Task: estimate the TM result for CoMn₂TaO₆ (P1, #1).
Answer: calculated Eg 0.25 eV

Q: What does HSE06+D3 give for C6H6IP (P21/m) (-2.4% uniaxial strain along [010], other dimensions held)?
A: The calculated Eg is 3.58 eV.

Q: What does DFT (LDA) give for Pb4H6Cl10Si4 (P-1) (at 4.5 GPa)?
A: The calculated Eg is 2.07 eV.

Q: What does DFT-r2SCAN give for Sr2CaMgCl8 (Cmmm) (+2% biaxial strain in the (100) plane, other dimensions held)?
A: The calculated Eg is 5.41 eV.

Q: What does r2SCAN+rVV10 give for C14H14Cl2N2O4Pt (C2/c)?
A: The calculated Eg is 2.26 eV.

Task: estimate the DFT-HSE06 result for MoNi₇ (P6̄m2, #187) (-0.5% biaxial strain parallel to (0001)).
Answer: calculated Eg 0.00 eV

Task: estimate the DFT-HSE06 result for MoOCl₄ (I4, #79).
Answer: calculated Eg 2.23 eV

Task: estimate the DFT-HSE06 result for CoNiV₂Sb₄ (P3̄m1, #164).
Answer: calculated Eg 0.00 eV

Task: estimate the DFT-HSE06 result for CaCu₂O₃ (Pmmn, #59) (-1% biaxial strain parallel to (001)).
Answer: calculated Eg 0.00 eV

Q: What does DFT-PBEsol give for NiBi₂O₆ (Pnnm, #58)?
A: The calculated Eg is 0.00 eV.

Q: What does DFT-HSE06 give for In₆N₅As (P31m, #157) (-1.6% uniaxial strain parallel to [112̄0])?
A: The calculated Eg is 0.30 eV.

Q: What does r2SCAN0 give for BaLa₂O₄ (Cmcm, #63)?
A: The calculated Eg is 5.04 eV.